{"compound": "Y₃TaO₇", "space_group": "Cmmm, #65", "method": "SevenNet-l3i5 (machine-learned potential)", "bulk modulus K [GPa]": 157}
{"compound": "In3Ga2P4As", "space_group": "R3m", "method": "r2SCAN", "remark": "doubtful: it includes the strain energy of another functional's geometry", "formation energy from the elements [eV per atom]": -0.39}
{"compound": "CoAl2O4", "space_group": "Fd-3m", "method": "PET-OMat-S (machine-learned potential)", "min. optical phonon freq. at Γ (imag. as negative) [cm⁻¹]": 180.7}
{"compound": "NbTa2O6", "space_group": "P-3m1", "system": "+1.2% biaxial strain in the (0001) plane", "method": "CHGNet 0.3.0 (machine-learned potential)", "min. optical phonon freq. at Γ (imag. as negative) [cm⁻¹]": 69.23}
{"compound": "MoW3Se8", "system": "sheet", "method": "LDA", "ionisation energy [eV]": 5.42}
{"compound": "In2GaP2As", "space_group": "P3m1", "method": "HSE06+D3(BJ)", "computed VBM–CBM gap [eV]": 1.25}
{"compound": "MoAg", "space_group": "Cmmm", "system": "-2% uniaxial strain along [001]", "method": "PBEsol", "mean atomic volume [Å³ per atom]": 15.5}
{"compound": "TiCo", "space_group": "Pm-3m, #221", "system": "-0.75% biaxial strain in the (001) plane", "method": "PBEsol", "min. optical phonon freq. at Γ (imag. as negative) [cm⁻¹]": 235.6}